Computed values

BaMgC2O6 (space group R-3, rhombohedral); r2SCAN+D4; lowest zone-center optical phonon frequency (negative if imaginary) 59.02 cm^-1; mean high-frequency relative permittivity 2.704; n_avg (long-wavelength limit, mean over directions) 1.644; optical anisotropy Δn (n_e − n_o) -0.175; vs measured: BaMgC2O6 (norsethite, R32): refractive index = 1.694 (at 589 nm, in the basal plane)
ordered MgAs0.5P3.5 (space group P1, triclinic); PBEsol (remark: doubtful: the gap is so narrow that the bands may be inverted); harmonic mean of the directional hole effective masses 0.312 m_0
ordered HfS1.5Se0.5 (space group Pm, monoclinic); RPA@r2SCAN; enthalpy of formation -1.7 eV per atom
ZnGa2SnN4 (space group I-4, tetragonal); r2SCAN; harmonic mean of the directional hole effective masses 0.366 m_0
La2SSeH2 (space group P-3m1, trigonal); LDA; average volume per atom 18 A^3/atom
CaHfSb (space group P4/nmm, tetragonal); PBEsol; electrical resistivity at 300 K 24 micro-ohm cm
In5Ga2AsSb6 (space group R3m); PBEsol; lowest zone-center optical phonon frequency (negative if imaginary) 20.80 cm^-1
chalcopyrite AgGaS2 (space group I-42d); PBEsol (remark: doubtful); static ε_r 10; vs measured: static permittivity = 8.37 (chalcopyrite)